DFT results

rev-vdW-DF2 run on α-cristobalite SiO2(101) slab bearing 4.9 single silanols (≡Si-OH) per square nanometer of surface, band of the scissor of CH2 bonded to C and Ru (mixed with the C-C stretch of CH2 bonded to C and Ru; antisymmetric deformation of CH3 bonded to C; 2 modes per cell) at the reacting site after the step O-H* + Ru(EtCp)(dmpd) → O-Ru(dmpd)* + EtCpH (dmpd = 2,4-dimethylpentadienyl), 1.6 nm² surface cell (remark: not checked against measurements; the product may have lower forms) finished: integrated IR absorption intensity per cell, polarised along the surface normal = 0.7 km/mol
rev-vdW-DF2 run on otherwise H-terminated Si(001)-2×1, band of the wag of GeH2 bonded to Ge and Si (mixed with the twist of GeH2 bonded to Ge and Si; bend of SiH bonded to three Si; one mode per cell) at the reacting site after the step Ge2H6(g) → Ge2H5* + H* (at the two atoms of one dimer (bare Si and bare Si)), 2.4 nm² surface cell (remark: not checked against measurements; the product may have lower forms) finished: integrated IR absorption intensity per cell, polarised along the surface normal = 26 km/mol
PBEsol run on amorphous Si3N4 slab bearing 4.3 NH2 and 4.3 NH per square nanometer of surface, band of the scissor of NH2 bonded to Si (3 modes per cell) at the reacting site before the step N-H* + Hf(NMe2)4 → N-Hf(NMe2)3* + HNMe2, 1.2 nm² surface cell (remark: not checked against measurements; one small patch, and a learned potential made the glass) finished: integrated IR absorption intensity per cell, polarised along the surface normal = 67 km/mol